Computed values

r²SCAN+rVV10 predicts that Si(111) slab with Cl surface coverage of 15.6 atoms per square nanometre, built from the bare (2×2) surface with adatoms and rest atoms (1.53 nm² supercell) (remark: a rebuilt layer, which a real surface needn't reach; this method missed its lab check on level shifts) has a valence band maximum of the slab's upper half relative to vacuum of -6.27 eV and a conduction band edge of the slab's upper half on the absolute (vacuum) scale of -4.85 eV. HSE06//r²SCAN+rVV10 predicts that rearranged bare monoclinic ZrO2(001) after replacement of 11.2 O/nm² with 2 F each (1.07 nm² supercell) (remark: a rebuilt layer, which a real surface needn't reach) has a valence band maximum of the slab's upper half relative to vacuum of -8.80 eV and a conduction band edge of the slab's upper half on the absolute (vacuum) scale of -3.10 eV.